At the r2SCAN level, sodium hexafluoroarsenate(V) (space group P312) shows an enthalpy of formation of -2.58 eV per atom.

According to r2SCAN, Li₄ScTaN₄ (space group P2/m) has a density of 5.44 g/cm^3, a signed distance to the hull of all other phases (positive above) of 56 meV atom⁻¹ and a cohesive energy of 4.97 eV per atom.

According to r2SCAN+rVV10, CsClO₂ (space group Cmcm) has a V/N of 22.0 Å³/atom.

Measurements on Hg2WO4 (phase not stated) find a formation enthalpy of -958 kJ/mol (298 K). At the r2SCAN level, mercury(I) tungstate (space group P2/c) shows an enthalpy of formation of -1.43 eV per atom.

According to r2SCAN, Ba₂Si₂HF (space group Amm2) has a theoretical E_gap of 0.00 eV.

At the mBJ level, SrTa₂Cl₁₂ (space group I-42d) shows a theoretical difference between the lowest direct gap and the fundamental band gap in mBJ of 0.03 eV.

At the r2SCAN level, BeB₂O₄ (space group R-3) shows a density of 3.16 g/cm^3, a signed distance to the hull of all other phases (positive above) of -25 meV atom⁻¹ and a cohesive energy of 6.64 eV per atom.

At the r2SCAN+D4 level, NbS₂Br₂ (space group P-1) shows a density of 4.23 g/cm^3 and a signed distance to the hull of all other phases (positive above) of -47 meV atom⁻¹.

According to r2SCAN, LiBiS₂ (space group R-3m) has a clamped-ion dielectric permittivity ε(∞) of 8.66, a min. optical phonon freq. (Γ point) of 56 cm⁻¹, a wavenumber of the highest vibrational mode at the Brillouin zone center with TO–LO splitting of 332 cm⁻¹ and a mean infrared-active phonon frequency of 57 cm⁻¹.

At the r2SCAN level, GeBr2 (space group Pbcn) shows a conduction-band effective mass of 0.41 m0.

According to PBEsol, Reuss's bound at 300 K, Mg3V6C2N6 (space group P-31m) has a PBEsol-calculated K_Reuss at 300 K of 202.4 GPa.

At the the Bethe-Salpeter equation (on r2SCAN's bands) level, LiSr2TcH6 (space group Fm-3m) shows an Eb^BSE (lowest singlet exciton) of 0.898 eV, an energy difference ΔE between the first non-dark singlet state and the lowest singlet state of 703 meV and a ΔEST of 244.0 meV.